DFT results

scalar-relativistic r2SCAN run on sulfur–rubidium neutral-atom pair in isolation, lowest electronic state found, the interaction energy over the bare nuclei's repulsion (remark: not checked against measurements) finished: screening function φ(0.2 Å) = 0.257, screening function φ(0.25 Å) = 0.197, screening function φ(0.3 Å) = 0.154, screening function φ(0.35 Å) = 0.124, screening function φ(0.4 Å) = 0.102, screening function φ(0.45 Å) = 0.0846